{"compound": "L12 Ni3Mn", "method": "DFT-LDA", "total magnetic moment per atom [μ_B/atom]": 1.01, "lab value": "saturation moment per atom 1.1 μB (Cu3Au type, 0 K, ordered state)"}
{"compound": "rhombohedral CoNiTi2O6", "space_group": "No. 146", "method": "HSE03", "remark": "not the ground state", "total magnetic moment per atom [μ_B/atom]": 0.50}
{"compound": "hexagonal CrPF", "space_group": "No. 187", "system": "at the lattice parameters of WPF", "method": "rev-vdW-DF2", "total magnetic moment per atom [μ_B/atom]": 0.33}
{"compound": "tetragonal FeCo3PdNi3", "space_group": "No. 115", "system": "under uniaxial strain of -1.2% in the [001] direction", "method": "PW91", "total magnetic moment per atom [μ_B/atom]": 1.21}
{"compound": "LiMn2Te4", "space_group": "Fd-3m", "method": "DFT (PBE)", "total magnetic moment per atom [μ_B/atom]": 1.00}
{"compound": "tetragonal Fe", "space_group": "No. 139", "system": "(001)-plane biaxial strain: -1.5%, cell clamped out of plane", "method": "DFT (PBE)", "total magnetic moment per atom [μ_B/atom]": 0.00, "lab value": "Fe (bct, I4/mmm): saturation moment per atom 2.2 μB (40 K, 0.8 nm film on MgO(001), Au capped, polarised neutron reflection)"}
{"compound": "CsCl-type CoSi", "space_group": "Pm-3m", "method": "DFT (PBEsol)", "total magnetic moment per atom [μ_B/atom]": 0.27}
{"compound": "monoclinic CdMnSe2", "space_group": "No. 8", "system": "under uniaxial strain of +0.75% in the [001] direction", "method": "r2SCAN meta-GGA", "total magnetic moment per atom [μ_B/atom]": 0.00}
{"compound": "Mn2ReCSn", "space_group": "P4/mmm", "system": "+1% biaxial strain in the (001) plane, other dimensions held", "method": "DFT (PBEsol)", "total magnetic moment per atom [μ_B/atom]": 0.54}
{"compound": "rhombohedral CdFeOS", "space_group": "No. 160", "system": "under uniaxial strain of -1% in the [0001] direction", "method": "DFT (PBEsol)", "total magnetic moment per atom [μ_B/atom]": 0.94}
{"compound": "LiMnF5", "space_group": "C2/c", "method": "r2SCAN meta-GGA", "total magnetic moment per atom [μ_B/atom]": 0.43}
{"compound": "tetragonal KFeF3", "space_group": "No. 123", "system": "P = 1.5 GPa", "method": "HSE06 hybrid DFT", "total magnetic moment per atom [μ_B/atom]": 0.00}